DFT results

Ba3ORh [#62] / r2SCAN+rVV10 / ΔHf: -1.2 eV per atom